DFT results

DFT-HSE06 gives In$_\text{Ag}$ in silver indium tungsten oxide (AgInW$_2$O$_8$) (P2/c) (remark: further charges may be stable) a transition level above valence band (+2/0) of 2.52 eV and a transition level below conduction band (+2/0) of 1.00 eV.

r2SCAN with HSE06 band edges predicts that N$_\text{i}$ in AlIn$_3$N$_4$ (Cm) has a unpaired electrons (charge +2) of 1 and a unpaired electrons (charge 0) of 1.

r2SCAN+U gives a CoAgF$_5$(110) slab (C2/c) (top layer a half-occupied layer of F, then F and 2 Ag, from the bulk band edges) an electron affinity of 7.56 eV.

DD-RSH-CAM predicts that Zn$_\text{Er}$ in ZnErCsSe$_3$ (Cmcm) (remark: further charges may be stable; 4f levels left out) has a transition level above valence band (+1/-1) of 1.00 eV and a transition level below conduction band (+1/-1) of 2.64 eV.

r2SCAN+rVV10 with HSE06 band edges gives V$_\text{Ag}$ in AgLaSrSe$_2$S (Cmcm) a zero phonon line (electron capture at charge 0) of 1.80 eV, a relaxation energy (electron capture at charge 0) of 0.72 eV, a mean phonon energy (electron capture at charge 0) of 18 meV, a lower bound on the Huang Rhys factor (electron capture at charge 0) of 41.2, a classical barrier to nonradiative capture (electron capture at charge 0) of 0.40 eV and an emission peak if radiative (electron capture at charge 0) of 1.08 eV.

r2SCAN with HSE06 band edges gives Lu$_\text{Ge}$ in lutetium digermanate (Lu$_2$Ge$_2$O$_7$) (P$\bar{1}$) (crystallographic site 2i, (x, y, z) = (0.23, 0.94, 0.35)) a transition level above valence band (+2/+1) of 0.84 eV, a transition level below conduction band (+2/+1) of 4.47 eV, a transition level above valence band (0/-1) of 1.75 eV and a transition level below conduction band (0/-1) of 3.55 eV.

DFT-r2SCAN predicts that a NaLi$_3$N$_4$H$_8$(112) slab (I$\bar{4}$) (top layer NaLiH, then H and, on the other side, top layer LiH, then LiH and NH$_2$) has a mean surface energy of 0.23 J/m² and a mean tensile surface stress averaged over directions of -0.1 N/m.

DFT-r2SCAN gives a random solid solution of Rh$_{0.067}$Al$_{0.933}$P (F$\bar{4}$3m) an energy of formation of -0.68 eV/atom.

r2SCAN with HSE06 band edges predicts that V$_\text{F}$ in Ti$_2$BaF$_{10}$ (C2/c) (at (0.08, 0.36, 0.55), Wyckoff 8f, defect E$_{form}$ minimized over allowed chemical potentials) (remark: further charges may be stable; Its formation energy is below zero at every Fermi level, so either the crystal takes up this defect in bulk, or a competing phase that would limit it isn't listed) has a formation energy with Fermi level in mid gap of -2.01 eV.

DFT-r2SCAN predicts that a Ga$_3$Ni$_4$Mn(0001) slab (R$\bar{3}$m) (top layer a half-occupied layer of Ga, then Ni) has a tensile surface stress averaged over directions of 1.8 N/m.

DFT-r2SCAN predicts that Mn$_3$NiCu$_2$O$_8$ (R$\bar{3}$m) has a magnetisation of 0.58 T. As measured, CuNi0.5Mn1.5O4 (alloy, spinel) has a saturation moment per atom of 0.45 μB (4.2 K).

DFT-r2SCAN gives an AlGa$_2$Ag$_3$Se$_6$(105) slab (I$\bar{4}$) (top layer Ag, then Se, Ag, AlSe, Se, GaSe, Ag, Se, Ag and AlSe, from the bulk band edges) an electron affinity of 4.54 eV.

r2SCAN with HSE06 band edges gives S$_\text{Cd}$ in ZnCdS$_2$ (Pmc2$_1$) (under the most favorable growth conditions for the defect) (remark: further charges may be stable) a formation energy with Fermi level in mid gap of 1.91 eV.

DFT-HSE06 gives the V$_\text{O}$-Mg$_\text{Hf}$ complex in hafnium zirconate (HfZrO$_4$) (Pc) (atomically ordered alloy) (remark: the host may rearrange around Mg_Hf–v_O(+2); a lower state of Mg_Hf–v_O(+2) may be missing; the host may rearrange around Mg_Hf(0)) a binding energy (positive if they attract) (Mg_Hf(0) + v_O(+2) → Mg_Hf–v_O(+2)) of 1.43 eV.

r2SCAN+rVV10 with HSE06 band edges gives Ni$_\text{Ag}$ in Ag$_5$CsTe$_3$ (P4$_2$/mnm) (8i site at (0.01, 0.4, 0), under the growth conditions most favorable for the defect) a formation energy with Fermi level in mid gap of 0.83 eV.

r2SCAN with HSE06 band edges predicts that V$_\text{Y}$ in double perovskite strontium yttrium tantalate (remark: further charges may be stable) has a transition level below conduction band (-2/-3) of 3.97 eV.